| Formula | Symmetry | System | Method | Result |
|---|---|---|---|---|
| intermetallic ZrPtZn | P$\bar{6}$2m, #189 | - | BEEF-vdW | enthalpy of formation -0.77 eV per atom |
| intermetallic VW$_{3}$Cr$_{4}$(110) slab | P4/mmm, #123 | 6.3 Å film | r²SCAN+rVV10 | electron work function 5.02 eV |